First-principles data

r2SCAN+rVV10 gives a wurtzite Al0.67Sc0.33N(0001) film sandwiched between two Mo(110) electrodes under short-circuit boundary conditions (8 cation planes thick, ordered alloy with zigzag chains of the rarer cation, bcc Mo strained to fit the film, single domain, with In in place of all the outermost cations at its top interface, polarized toward the top interface, at the interface that the polarization points away from) (remark: not checked against measurements; an interface reacted) a number of contacts per unit area between film N and electrode Mo atoms of 19.3 per nm², a closest N(film)···Mo(electrode) contact of 2.07 angstrom, a ⟨d⟩ of N(film)–Mo(electrode) contacts of 2.33 angstrom, a number of contacts per unit area between film Al and electrode Mo atoms of 13.3 per nm², a closest Al(film)···Mo(electrode) contact of 2.67 angstrom and a ⟨d⟩ of Al(film)–Mo(electrode) contacts of 2.92 angstrom.